Relaxed structures from a DFT study of acetic acid adsorbed on fluorinated monoclinic ZrO2(001), with 7.5 bridging F per nm²

They can include metastable forms and reference structures, such as a clean host or a free molecule. Learned potentials proposed many of the starting structures, and made any amorphous part.

A slab (C2F16H4O58Zr32), relaxed in r2SCAN+rVV10 with the first 28 atoms held:
112
Lattice="10.2553 0 0 0 10.4642 0 0 0 31" pbc="T T F"
F 4.083 1.177 5
F 9.21 1.177 5.001
F 4.082 6.41 5.001
F 9.21 6.41 5
O 4.286 3.775 5.25
O 9.414 3.775 5.249
O 4.287 9.007 5.25
O 9.413 9.007 5.25
F 1.43 0.992 5.605
F 6.557 0.99 5.606
F 1.429 6.222 5.605
F 6.558 6.223 5.606
Zr 3.063 4.962 6.159
Zr 8.192 4.962 6.159
Zr 3.063 10.194 6.159
Zr 8.191 10.194 6.16
Zr 0.015 2.413 6.381
Zr 5.142 2.413 6.381
Zr 0.015 7.645 6.381
Zr 5.143 7.645 6.382
O 1.687 3.578 6.772
O 6.816 3.578 6.772
O 1.687 8.81 6.772
O 6.815 8.811 6.773
O 3.662 1.249 7.48
O 8.789 1.249 7.48
O 3.662 6.481 7.479
O 8.79 6.48 7.48
O 4.071 3.917 7.794
O 9.199 3.919 7.794
O 4.068 9.152 7.801
O 9.203 9.15 7.796
O 0.895 1.597 8.278
O 6.018 1.599 8.277
O 0.892 6.833 8.276
O 6.023 6.829 8.274
Zr 2.494 2.802 8.705
Zr 7.62 2.799 8.699
Zr 2.487 8.037 8.709
Zr 7.622 8.032 8.702
Zr 4.764 0.23 9.135
Zr 9.905 0.225 9.138
Zr 4.765 5.461 9.13
Zr 9.889 5.463 9.131
O 1.284 4.244 9.492
O 6.408 4.237 9.496
O 1.293 9.475 9.514
O 6.417 9.48 9.485
O 3.195 1.334 10.1
O 8.33 1.334 10.087
O 3.196 6.569 10.087
O 8.326 6.567 10.085
O 3.651 3.883 10.384
O 8.773 3.887 10.385
O 3.656 9.122 10.408
O 8.788 9.115 10.387
O 0.439 0.972 10.993
O 5.564 0.97 10.983
O 0.441 6.214 10.977
O 5.559 6.204 10.975
Zr 2.093 4.998 11.331
Zr 7.205 4.986 11.341
Zr 7.214 10.212 11.336
Zr 2.106 10.232 11.379
Zr 4.35 2.41 11.781
Zr 9.463 2.414 11.761
Zr 4.354 7.655 11.777
Zr 9.497 7.658 11.773
O 0.821 3.621 12.171
O 5.954 3.616 12.197
O 0.86 8.839 12.2
O 5.996 8.801 12.155
O 2.762 1.321 12.731
O 7.875 1.293 12.69
O 2.768 6.542 12.693
O 7.915 6.525 12.683
O 3.186 3.984 12.972
O 8.318 3.961 12.988
O 3.226 9.224 13.036
O 8.339 9.199 12.98
O 5.132 1.663 13.697
O 10.242 1.676 13.686
O 5.17 6.84 13.692
O 0.027 6.896 13.722
Zr 1.668 2.819 14.033
Zr 6.828 2.79 14.089
Zr 1.724 8.04 14.096
Zr 6.849 8.007 14.062
Zr 8.9 0.264 14.319
Zr 3.783 5.491 14.318
Zr 8.909 5.497 14.317
Zr 3.801 0.295 14.455
F 5.42 9.372 14.744
F 0.304 4.254 14.847
F 0.301 9.49 14.84
F 5.413 4.214 14.877
O 2.571 6.671 15.249
O 7.696 6.675 15.248
O 2.364 1.427 15.27
O 7.705 1.462 15.252
F 2.775 3.993 15.452
F 7.891 4.043 15.472
F 2.747 9.261 15.523
F 7.882 9.273 15.458
O 4.79 0.813 16.372
H 2.739 1.731 16.689
C 4.435 1.405 17.411
O 3.245 1.878 17.58
H 6.263 2.153 18.129
C 5.408 1.597 18.519
H 5.784 0.622 18.829
H 4.96 2.123 19.357

A slab (C2F16H4O58Zr32), relaxed in r2SCAN+rVV10 with the first 28 atoms held:
112
Lattice="10.2553 0 0 0 10.4642 0 0 0 31" pbc="T T F"
F 4.083 1.177 5
F 9.21 1.177 5.001
F 4.082 6.41 5.001
F 9.21 6.41 5
O 4.286 3.775 5.25
O 9.414 3.775 5.249
O 4.287 9.007 5.25
O 9.413 9.007 5.25
F 1.43 0.992 5.605
F 6.557 0.99 5.606
F 1.429 6.222 5.605
F 6.558 6.223 5.606
Zr 3.063 4.962 6.159
Zr 8.192 4.962 6.159
Zr 3.063 10.194 6.159
Zr 8.191 10.194 6.16
Zr 0.015 2.413 6.381
Zr 5.142 2.413 6.381
Zr 0.015 7.645 6.381
Zr 5.143 7.645 6.382
O 1.687 3.578 6.772
O 6.816 3.578 6.772
O 1.687 8.81 6.772
O 6.815 8.811 6.773
O 3.662 1.249 7.48
O 8.789 1.249 7.48
O 3.662 6.481 7.479
O 8.79 6.48 7.48
O 4.071 3.92 7.795
O 9.2 3.917 7.793
O 4.074 9.151 7.796
O 9.196 9.151 7.801
O 0.891 1.598 8.276
O 6.023 1.598 8.279
O 0.895 6.829 8.273
O 6.019 6.834 8.277
Zr 2.492 2.799 8.7
Zr 7.622 2.802 8.705
Zr 2.494 8.032 8.701
Zr 7.615 8.038 8.709
Zr 4.777 0.225 9.138
Zr 9.892 0.23 9.135
Zr 4.762 5.463 9.131
Zr 9.893 5.461 9.13
O 1.281 4.237 9.496
O 6.411 4.245 9.492
O 1.29 9.479 9.486
O 6.42 9.475 9.514
O 3.203 1.334 10.087
O 8.323 1.334 10.101
O 3.198 6.567 10.085
O 8.323 6.569 10.087
O 3.645 3.887 10.385
O 8.778 3.883 10.384
O 3.66 9.115 10.387
O 8.784 9.122 10.408
O 0.438 0.971 10.982
O 5.566 0.972 10.993
O 0.432 6.205 10.974
O 5.569 6.215 10.977
Zr 2.078 4.987 11.341
Zr 7.221 4.998 11.331
Zr 2.087 10.212 11.336
Zr 7.234 10.233 11.38
Zr 4.336 2.415 11.76
Zr 9.478 2.41 11.781
Zr 4.37 7.659 11.773
Zr 9.482 7.656 11.778
O 0.826 3.618 12.196
O 5.949 3.622 12.171
O 0.867 8.803 12.156
O 5.988 8.84 12.2
O 2.748 1.293 12.689
O 7.89 1.322 12.732
O 2.788 6.526 12.683
O 7.896 6.543 12.693
O 3.191 3.961 12.988
O 8.314 3.984 12.972
O 3.211 9.199 12.981
O 8.354 9.225 13.036
O 0.006 1.662 13.694
O 5.115 1.676 13.687
O 0.043 6.84 13.691
O 5.155 6.897 13.722
Zr 6.795 2.82 14.033
Zr 1.7 2.79 14.088
Zr 1.721 8.008 14.062
Zr 6.852 8.041 14.096
Zr 3.773 0.265 14.319
Zr 3.781 5.498 14.317
Zr 8.91 5.492 14.318
Zr 8.929 0.297 14.455
F 0.29 9.371 14.747
F 5.431 4.255 14.847
F 5.429 9.491 14.841
F 0.283 4.212 14.877
O 2.569 6.676 15.248
O 7.7 6.673 15.249
O 7.495 1.43 15.271
O 2.578 1.464 15.252
F 2.762 4.045 15.472
F 7.901 3.996 15.452
F 2.754 9.275 15.458
F 7.874 9.263 15.524
O 9.925 0.824 16.366
H 7.88 1.748 16.687
C 9.582 1.436 17.397
O 8.393 1.909 17.571
H 1.146 2.236 18.078
C 0.315 1.658 18.486
H 0.725 0.695 18.791
H 10.125 2.175 19.33

A slab (C2F16H4O58Zr32), relaxed in r2SCAN+rVV10 with the first 28 atoms held:
112
Lattice="10.2553 0 0 0 10.4642 0 0 0 31" pbc="T T F"
F 4.083 1.177 5
F 9.21 1.177 5.001
F 4.082 6.41 5.001
F 9.21 6.41 5
O 4.286 3.775 5.25
O 9.414 3.775 5.249
O 4.287 9.007 5.25
O 9.413 9.007 5.25
F 1.43 0.992 5.605
F 6.557 0.99 5.606
F 1.429 6.222 5.605
F 6.558 6.223 5.606
Zr 3.063 4.962 6.159
Zr 8.192 4.962 6.159
Zr 3.063 10.194 6.159
Zr 8.191 10.194 6.16
Zr 0.015 2.413 6.381
Zr 5.142 2.413 6.381
Zr 0.015 7.645 6.381
Zr 5.143 7.645 6.382
O 1.687 3.578 6.772
O 6.816 3.578 6.772
O 1.687 8.81 6.772
O 6.815 8.811 6.773
O 3.662 1.249 7.48
O 8.789 1.249 7.48
O 3.662 6.481 7.479
O 8.79 6.48 7.48
O 4.071 3.917 7.794
O 9.199 3.919 7.794
O 4.068 9.152 7.801
O 9.203 9.15 7.796
O 0.895 1.597 8.278
O 6.018 1.599 8.277
O 0.892 6.833 8.276
O 6.023 6.829 8.274
Zr 2.494 2.802 8.705
Zr 7.62 2.799 8.699
Zr 2.487 8.037 8.709
Zr 7.622 8.032 8.702
Zr 4.764 0.23 9.135
Zr 9.905 0.225 9.138
Zr 4.765 5.461 9.13
Zr 9.889 5.463 9.131
O 1.284 4.244 9.492
O 6.408 4.237 9.496
O 1.292 9.475 9.514
O 6.417 9.479 9.486
O 3.195 1.334 10.1
O 8.33 1.334 10.087
O 3.196 6.569 10.087
O 8.325 6.567 10.085
O 3.65 3.882 10.384
O 8.773 3.887 10.385
O 3.656 9.122 10.408
O 8.788 9.115 10.387
O 0.439 0.971 10.993
O 5.564 0.97 10.983
O 0.441 6.214 10.977
O 5.559 6.204 10.975
Zr 2.093 4.998 11.331
Zr 7.205 4.986 11.341
Zr 7.214 10.211 11.336
Zr 2.106 10.232 11.379
Zr 4.35 2.41 11.781
Zr 9.463 2.414 11.76
Zr 4.354 7.655 11.777
Zr 9.497 7.658 11.773
O 0.821 3.621 12.171
O 5.954 3.616 12.197
O 0.86 8.839 12.2
O 5.995 8.801 12.155
O 2.763 1.321 12.731
O 7.875 1.293 12.689
O 2.768 6.542 12.693
O 7.915 6.525 12.683
O 3.186 3.984 12.972
O 8.318 3.961 12.988
O 3.226 9.224 13.036
O 8.339 9.199 12.98
O 5.131 1.663 13.697
O 10.241 1.677 13.686
O 5.169 6.84 13.692
O 0.027 6.896 13.722
Zr 1.667 2.819 14.032
Zr 6.828 2.789 14.089
Zr 1.724 8.039 14.096
Zr 6.848 8.007 14.062
Zr 8.9 0.264 14.319
Zr 3.782 5.49 14.318
Zr 8.909 5.497 14.317
Zr 3.8 0.295 14.454
F 5.42 9.373 14.744
F 0.305 4.255 14.847
F 0.302 9.49 14.84
F 5.413 4.214 14.877
O 2.57 6.669 15.249
O 7.696 6.674 15.248
O 2.361 1.424 15.268
O 7.704 1.462 15.251
F 2.777 3.991 15.452
F 7.892 4.042 15.472
F 2.748 9.259 15.524
F 7.883 9.272 15.458
O 4.786 0.814 16.374
H 2.727 1.714 16.691
C 4.423 1.394 17.417
O 3.229 1.855 17.586
H 6.185 2.256 18.164
C 5.393 1.596 18.525
H 5.865 0.642 18.762
H 4.916 2.026 19.4

A slab (C2F16H4O58Zr32), relaxed in r2SCAN+rVV10 with the first 28 atoms held:
112
Lattice="10.2553 0 0 0 10.4642 0 0 0 31" pbc="T T F"
F 4.083 1.177 5
F 9.21 1.177 5.001
F 4.082 6.41 5.001
F 9.21 6.41 5
O 4.286 3.775 5.25
O 9.414 3.775 5.249
O 4.287 9.007 5.25
O 9.413 9.007 5.25
F 1.43 0.992 5.605
F 6.557 0.99 5.606
F 1.429 6.222 5.605
F 6.558 6.223 5.606
Zr 3.063 4.962 6.159
Zr 8.192 4.962 6.159
Zr 3.063 10.194 6.159
Zr 8.191 10.194 6.16
Zr 0.015 2.413 6.381
Zr 5.142 2.413 6.381
Zr 0.015 7.645 6.381
Zr 5.143 7.645 6.382
O 1.687 3.578 6.772
O 6.816 3.578 6.772
O 1.687 8.81 6.772
O 6.815 8.811 6.773
O 3.662 1.249 7.48
O 8.789 1.249 7.48
O 3.662 6.481 7.479
O 8.79 6.48 7.48
O 4.071 3.917 7.794
O 9.199 3.919 7.794
O 4.068 9.152 7.801
O 9.203 9.15 7.796
O 0.895 1.597 8.278
O 6.018 1.599 8.277
O 0.892 6.833 8.276
O 6.023 6.829 8.274
Zr 2.494 2.802 8.705
Zr 7.62 2.799 8.699
Zr 2.487 8.037 8.709
Zr 7.622 8.032 8.702
Zr 4.764 0.23 9.135
Zr 9.905 0.225 9.138
Zr 4.765 5.461 9.13
Zr 9.889 5.463 9.131
O 1.284 4.244 9.492
O 6.408 4.237 9.496
O 1.293 9.475 9.514
O 6.417 9.479 9.486
O 3.195 1.334 10.101
O 8.33 1.334 10.087
O 3.196 6.569 10.087
O 8.326 6.567 10.085
O 3.651 3.883 10.384
O 8.773 3.887 10.385
O 3.656 9.122 10.408
O 8.788 9.115 10.387
O 0.439 0.972 10.993
O 5.564 0.97 10.983
O 0.441 6.214 10.977
O 5.559 6.204 10.975
Zr 2.093 4.997 11.331
Zr 7.205 4.986 11.341
Zr 7.214 10.212 11.336
Zr 2.106 10.232 11.379
Zr 4.35 2.41 11.781
Zr 9.463 2.414 11.761
Zr 4.354 7.655 11.777
Zr 9.497 7.658 11.773
O 0.821 3.621 12.171
O 5.954 3.616 12.197
O 0.86 8.839 12.2
O 5.995 8.802 12.155
O 2.762 1.321 12.732
O 7.875 1.293 12.69
O 2.769 6.542 12.693
O 7.915 6.525 12.683
O 3.186 3.984 12.972
O 8.318 3.961 12.988
O 3.226 9.224 13.036
O 8.339 9.199 12.98
O 5.132 1.662 13.696
O 10.242 1.676 13.687
O 5.17 6.84 13.691
O 0.028 6.896 13.722
Zr 1.668 2.819 14.033
Zr 6.828 2.79 14.089
Zr 1.724 8.04 14.096
Zr 6.849 8.007 14.062
Zr 8.9 0.264 14.319
Zr 3.783 5.491 14.318
Zr 8.909 5.497 14.317
Zr 3.801 0.295 14.454
F 5.419 9.371 14.745
F 0.304 4.254 14.847
F 0.301 9.49 14.84
F 5.412 4.213 14.876
O 2.571 6.671 15.249
O 7.696 6.675 15.248
O 2.365 1.427 15.27
O 7.705 1.463 15.252
F 2.775 3.994 15.452
F 7.891 4.043 15.472
F 2.747 9.261 15.524
F 7.882 9.273 15.458
O 4.793 0.816 16.369
H 2.744 1.735 16.69
C 4.444 1.415 17.406
O 3.254 1.888 17.577
H 6.328 2.05 18.093
C 5.42 1.611 18.51
H 5.697 0.632 18.903
H 5.011 2.233 19.299
